DFT results

trigonal Ga2TeS (space group P-3m1, trigonal), -0.8% uniaxial strain along [1-100] | r2SCAN+D3(BJ) | atomic volume 25.7 Å³/atom
orthorhombic titanium orthosilicate (TiSiO4) (space group Pmmm, orthorhombic), -2% biaxial strain in the (001) plane | rigid-ion Morse (force field) | atomic volume 9.1 Å³/atom
rhombohedral VMn2GaO6 (space group R3, rhombohedral) | r2SCAN | atomic volume 10.1 Å³/atom
NiAgGa4 (space group P4/mmm), -2% uniaxial strain along [001] | r2SCAN | atomic volume 16.7 Å³/atom